DFT results

* initially bare (111)-oriented Cu2O after a surface uptake of 4.8 × 10¹⁴ HCl/cm², 1.24 nm² cell: r2SCAN+rVV10 (remark: a rebuilt layer, which a real surface needn't reach; from a provisional projection) mean Cl-Cu ICOHP (added Cl bonded to 1 Cu) -3.24 eV, mean Cl-Cu bond order ICOBI (added Cl bonded to 1 Cu) 0.48